Calculated properties

According to r2SCAN with HSE06's shift, amorphous germanium-arsenic-tellurium (18 at.% Ge, 41 at.% As and 41 at.% Te) (remark: a learned potential made the glass; this method failed a lab check: Tauc gap, between like materials) has a calculated Tauc band gap of 0.701 eV. According to r2SCAN with HSE06's shift, amorphous Hf₂₈.₆Si₇.₄Al₂.₇O₃₁.₉N₂₉.₄ (remark: a learned potential made the glass) has a calculated Tauc band gap of 3.63 eV and a refractive index (633 nm) of 2.283.